Calculated properties

H$_{2}$O$_{2}$ on unpassivated GaN(10-10), molecularly adsorbed at 1.01 per nm² by r2SCAN+rVV10 (remark: at best metastable, as a reacted form is lower in r2SCAN+rVV10) => length of the shortest adsorbate-to-surface O-Ga bond 2.05 angstrom, shortest H···N hydrogen-bond distance (adsorbate O-H donor) 1.58 angstrom, maximum change in O–H bond length upon adsorption 0.085 angstrom, largest change in O-O bond length on adsorption 0.016 angstrom